Computed values

SrRh2Zn, (11-20) slab, about 11 Å thick (on the ordered crystal's own axes), with Ir for the outermost Rh / r²SCAN / WF: 3.81 eV
MnAu3, (100) slab, about 8 Å thick, with Cu for the outermost Au / r²SCAN / WF: 3.96 eV
ScNiAlN [P4/nmm], (100) surface, 6.6 Å film / r²SCAN+rVV10 / WF: 3.71 eV
Zr4NbPd3, (110) slab, about 7 Å thick, with Ni for the outermost Pd / HSE / WF: 3.85 eV